Simulation summary

Within r2SCAN, the (11-20) surface of Lu3Pt4 in R-3 is found to have a workfunction of 4.17 eV.
melilite Sr₂CoSi₂O₇ was studied in r2SCAN+U, where its heat of formation equals -3.02 eV atom⁻¹.
Within r2SCAN, a Ti₂AlO(101̄2) slab in P6₃/mmc is found to have a workfunction of 3.45 eV.
Interstitial Cl in Pt7Ag3 in Amm2 was studied in r2SCAN (remark: with the framework broken), where its single-atom chlorine binding energy in the host equals -3.44 eV.